Calculated properties

Calculations on Heusler Co2MnGa (space group Fm-3m) with DFT (PBEsol) yield a DOS near E_F (about ±0.4 eV) of 0.703 states/eV per atom, a spin polarization around the Fermi energy of 59.54 % and a largest local spin magnetic moment μ_spin of 2.643 μB. In the lab, Co2MnGa (Fm-3m) shows an ordered moment of 3 μB (L21, for Mn).
Calculations on Cd substituting for Al in AlSBr (space group C2/m) (1 in 12) with rVV10 yield a substitution energy E_sub of 2.74 eV.
With r2SCAN meta-GGA, we obtain for the (001) facet of Mn-Co-Ni compound Mn6Co5Ni (space group No. 71) (18.0 Å thick) a net magnetization of 2.29 Bohr magnetons per atom.
With DD-RSH-CAM, we obtain for a neutral oxygen vacancy (V_O) (site 2 of 4) in HfTiGe2O8 (space group No. 44) (supercell size: 24 atoms) a calculated maximum bandgap in the neighbourhood of the Fermi energy of 2.953 eV and a calculated gap between the highest occupied and lowest unoccupied levels of 2.953 eV.
Calculations on a neutral sulfur-on-tin antisite defect (S_Sn) (next to 6 S) in ZrSnS3Se (space group No. 12) (24-atom supercell, referenced to the pure elements) with WC (remark: doubtful: it includes the strain energy of another functional's geometry) yield a defect formation energy of 2.53 eV.
With PET-OMAD-S (machine-learned potential), we obtain for cesium lead iodide dibromide (CsPbIBr2) (space group No. 36) a mean atomic volume of 39.7 Å^3/atom.
With SCAN+rVV10, we obtain for nickel replacing palladium (Ni_Pd) in Ba-Pd-Al compound BaPd2Al3 (space group No. 191) (substituted fraction x = 1/12) a DOS near E_F (about ±0.4 eV) of 0.615 states/eV per atom.
With r2SCAN meta-GGA, we obtain for a neutral molybdenum vacancy (V_Mo) (site 1 of 3) in TiMo3Se5Te3 (space group No. 1) (24-atom supercell, referenced to the pure elements) (remark: doubtful: it includes the strain energy of another functional's geometry) a defect formation energy of 4.32 eV.